Calculated properties

Crystal; System; Theory; Remark; Unrelaxed binding energy of H2O (cost of removal as a neutral unit, all atoms fixed) [eV]
fluorinated monoclinic HfO2(001), with 7.6 bridging F per nm², then modified (added HF: 5.7 per nm²); recoil ejection of H2O from the surface, whole H2O group kicked along the outward surface normal, 1 O–Hf bond to the surface, group's O atom 0.31 Å below the topmost atom, 1.06 nm² cell, 0 K; PBEsol on r2SCAN geometries; not checked against measurements; 1.69